Crystal & Symmetry & Theory & Result \\
\hline
monoclinic Bi$_{3}$AsS$_{3}$Te$_{3}$ & Pm & MS-B86bl & hole mass (harmonic mean over directions) 0.231 m_e \\
trigonal Sc$_{3}$HfGa$_{2}$C$_{2}$ & P3m1 & DFT-LDA & energy of formation -0.64 eV/atom \\